{"compound": "Ag2GaVO10As2", "space_group": "Pna21", "system": "(100) surface", "method": "r2SCAN+rVV10", "valence band maximum below the vacuum level [eV]": 6.74}
{"compound": "LiAlTe2", "space_group": "I-42d", "system": "(110) surface", "method": "r2SCAN+rVV10", "valence band maximum below the vacuum level [eV]": 5.96}
{"compound": "SnMgCs2Te4", "space_group": "I-42m", "system": "(110) surface", "method": "r2SCAN+rVV10", "valence band maximum below the vacuum level [eV]": 3.34}
{"compound": "HfBeN2", "space_group": "R-3m", "system": "(01-12) surface", "method": "r²SCAN", "valence band maximum below the vacuum level [eV]": 5.04}
{"compound": "Zr3Lu4O12", "space_group": "P-1", "system": "(111) surface", "method": "r2SCAN+rVV10", "valence band maximum below the vacuum level [eV]": 6.37}
{"compound": "SiC", "space_group": "Pbca", "system": "(001) surface", "method": "r²SCAN", "valence band maximum below the vacuum level [eV]": 5.60, "experiment": "SiC (cubic, F-43m): ionisation energy 7 eV (photoemission threshold)"}
{"compound": "K4Sn2Sb2BrCl", "space_group": "R3m", "system": "(11-20) surface", "method": "r2SCAN+rVV10", "valence band maximum below the vacuum level [eV]": 3.69}
{"compound": "SnCdCs2", "space_group": "Cmcm", "system": "(100) surface", "method": "r2SCAN+rVV10", "valence band maximum below the vacuum level [eV]": 1.70}
{"compound": "CaHgO2", "space_group": "R-3m", "system": "(01-12) surface", "method": "r²SCAN", "valence band maximum below the vacuum level [eV]": 5.44}
{"compound": "TlCs2As7", "space_group": "P212121", "system": "(110) surface", "method": "r2SCAN+rVV10", "valence band maximum below the vacuum level [eV]": 3.20}
{"compound": "CdGeTeO6", "space_group": "P312", "system": "(0001) surface", "method": "r²SCAN", "valence band maximum below the vacuum level [eV]": 6.89}
{"compound": "WNdN3", "space_group": "Pna21", "system": "(100) surface", "method": "r²SCAN", "remark": "4f levels left out", "valence band maximum below the vacuum level [eV]": 5.27}
{"compound": "ordered Mg0.5Zn0.5Se", "space_group": "R3m", "system": "(11-20) surface", "method": "r2SCAN+rVV10", "valence band maximum below the vacuum level [eV]": 6.16}
{"compound": "monoclinic NbFeO4", "space_group": "P2/c", "system": "(010) surface", "method": "r2SCAN+U", "valence band maximum below the vacuum level [eV]": 7.19}
{"compound": "CaMo2O7", "space_group": "P21", "system": "(100) surface", "method": "r²SCAN", "valence band maximum below the vacuum level [eV]": 7.60}
{"compound": "Bi2SF4", "space_group": "R-3m", "system": "(10-17) surface", "method": "r2SCAN+rVV10", "valence band maximum below the vacuum level [eV]": 6.20}
{"compound": "SiTe2", "space_group": "I-42d", "system": "(101) surface", "method": "r²SCAN", "valence band maximum below the vacuum level [eV]": 5.42}
{"compound": "Ta2BeSiO8", "space_group": "I-4m2", "system": "(100) surface", "method": "r²SCAN", "valence band maximum below the vacuum level [eV]": 7.77}
{"compound": "chalcopyrite ZnSiSb2", "system": "(101) surface", "method": "r²SCAN", "valence band maximum below the vacuum level [eV]": 4.58}
{"compound": "Ir2SnBaO6", "space_group": "Cmcm", "system": "(001) surface", "method": "r²SCAN", "valence band maximum below the vacuum level [eV]": 1.53}
{"compound": "LaBa2As2I", "space_group": "P-3m1", "system": "(0001) surface", "method": "r²SCAN", "valence band maximum below the vacuum level [eV]": 4.56}
{"compound": "AgBaLiSiTe4", "space_group": "I-4", "system": "(100) surface", "method": "r²SCAN", "valence band maximum below the vacuum level [eV]": 5.29}
{"compound": "WZr2ZnO8", "space_group": "P-1", "system": "(110) surface", "method": "r²SCAN", "valence band maximum below the vacuum level [eV]": 7.74}
{"compound": "ZnIn2HfN4", "space_group": "Pmn21", "system": "(110) surface", "method": "r2SCAN+rVV10", "valence band maximum below the vacuum level [eV]": 5.63}
{"compound": "Ta2PaB3O12", "space_group": "C2/c", "system": "(111) surface", "method": "r²SCAN", "valence band maximum below the vacuum level [eV]": 7.32}
{"compound": "GaSeCl", "space_group": "Pnnm", "system": "(010) surface", "method": "r2SCAN+rVV10", "valence band maximum below the vacuum level [eV]": 7.62}
{"compound": "YHfONTe", "space_group": "P-3m1", "system": "(01-12) surface", "method": "r²SCAN", "valence band maximum below the vacuum level [eV]": 4.01}
{"compound": "PtRh3Y3LaSbTe3", "space_group": "P63mc", "system": "(11-20) surface", "method": "r2SCAN+rVV10", "valence band maximum below the vacuum level [eV]": 3.52}
{"compound": "AuPO4", "space_group": "C2/c", "system": "(11-1) surface", "method": "r²SCAN", "valence band maximum below the vacuum level [eV]": 7.94}
{"compound": "Ca2BaP2", "space_group": "P-3m1", "system": "(10-11) surface", "method": "r2SCAN+rVV10", "valence band maximum below the vacuum level [eV]": 3.39}
{"compound": "WSc2O6", "space_group": "P42/mnm", "system": "(110) surface", "method": "r²SCAN", "valence band maximum below the vacuum level [eV]": 7.37}
{"compound": "MgLa2SiO6", "space_group": "R-3", "system": "(10-14) surface", "method": "GGA-PBEsol", "valence band maximum below the vacuum level [eV]": 6.06}